{"compound": "NbFe2Pd8", "space_group": "C2/m", "method": "r2SCAN", "calculated bandgap energy [eV]": 0.00}
{"compound": "Nb3Co8Zn", "space_group": "P3m1, #156", "method": "PBEsol", "magnetic moment per atom [μB/atom]": 0.22}
{"compound": "AgPtB", "space_group": "P-3m1", "system": "-2% uniaxial strain along [11-20]", "method": "r2SCAN", "volume [Å³/atom]": 13.5}
{"compound": "copper(I) dicyanamide", "space_group": "Cmcm, #63", "method": "PBEsol+D3", "remark": "doubtful", "hole effective mass m_h* harmonically averaged over directions [m_0]": 1.079}
{"compound": "Sc5In4Tl", "space_group": "P4/mmm, #123", "method": "PET-OMAD-S (machine-learned potential)", "C44 [GPa]": 52.59, "ν_VRH": 0.279, "speed of sound (longitudinal, polycrystalline) [km s⁻¹]": 4.151, "polycrystalline shear wave velocity [km s⁻¹]": 2.299, "Debye characteristic temperature from elastic data [K]": 273.3}
{"compound": "Sn2VS3Te3", "space_group": "P3m1, #156", "method": "PBEsol+DMFT", "highest long-lived on-site d-electron moment in the paramagnetic (PM) phase [μ_B]": 1.660, "largest instantaneous d-electron local moment [μ_B]": 2.311, "quasiparticle mass enhancement": 2.479}
{"compound": "WTiSn2Te8", "space_group": "C2/m, #12", "method": "r2SCAN", "average distance from the Te site to its 3 nearest neighbors [angstrom]": 2.882}
{"compound": "Cs2CdPb", "space_group": "Cmcm, #63", "method": "PBEsol", "Debye characteristic temperature from elastic data [K]": 87.85}
{"compound": "Rb2MgF2I2", "space_group": "I4/mmm, #139", "method": "PBEsol", "remark": "without LO-TO splitting", "top zone-centre optical mode [cm-1]": 301}
{"compound": "In3Al2PSb4", "space_group": "C2", "system": "+1.5% biaxial strain in the (001) plane", "method": "PET-OMAD-S (machine-learned potential)", "strain-induced change in total energy [meV atom⁻¹]": 3.322, "average in-plane stress (σ_xx + σ_yy)/2 (tensile > 0) [GPa]": 1.161}
{"compound": "Sr3Sc2Cr2As2O5", "space_group": "I4/mmm, #139", "method": "SevenNet-l3i5 (machine-learned potential)", "remark": "without LO-TO splitting", "top zone-centre optical mode [cm-1]": 629}
{"compound": "HfMnC", "space_group": "P-62m, #189", "system": "-1.6% biaxial strain in the (0001) plane", "method": "PET-OMat-S (machine-learned potential)", "volume [Å³/atom]": 11.0}